Calculated properties

Compound & Space group & Case & Functional & Remark & Result \\
\hline
amorphous InGaZnO4 (cooled at 270 K/ps) & - & O atom (bonded to 1 In, 2 Ga and 1 Zn at 1.89 to 2.27 Å), defect-free, quenched sample 6 & r2SCAN with semicore states & such values missed their lab check; a learned potential made the glass & C_Q (e²qQ/h) of ¹⁷O 1.78 MHz \\
CH$_{3}$NC(CH$_{3}$)O(ads) on Rh(111) & - & - & RPBE//rev-vdW-DF2 & the same calculation in rev-vdW-DF2 missed its lab check & ΔE$_{form}$ (ref. CH$_{4}$(g), NH$_{3}$(g), H$_{2}$O(g), H$_{2}$(g)) 3.76 eV \\
alpha-quartz SiO2 & P3221 & interstitial Au, charge +2, spin 1/2, about C2 symmetry, nucleus: O with 2 Si at 1.57 to 1.64 Å, 4.17 Å from the atom with the most spin, mean of 2 alike & PBEsol on HSE06 geometries & - & isotropic ¹⁷O hyperfine constant A$_{iso}$ -0.36 MHz; b(¹⁷O) in A∥ = a + 2b -2.07 MHz; quadrupolar coupling constant χ of oxygen-17 -5.00 MHz; spin density integrated over the atom's Voronoi cell 0.012 electrons \\
amorphous In-Ga-Zn oxide (In:Ga:Zn = 4:2:3) & - & O atom (neighbours Zn at 2.00 Å (which has 5 O), In at 2.10 Å (5 O), In at 2.23 Å (5 O), In at 2.26 Å (6 O); 2.58 Å from the defect) at an O vacancy holding two H (charge 0; as two H on metals; the missing O was bonded to 3 In; nearest metals In at 2.0 Å, In at 2.2 Å, In at 2.3 Å, Ga at 3.0 Å and Zn at 3.1 Å) & HSE06 ΔSCF on r2SCAN geometries & not checked against measurements; a learned potential made the glass & O 1s core-level binding energy shift relative to the O average in the defect-free film -0.60 eV \\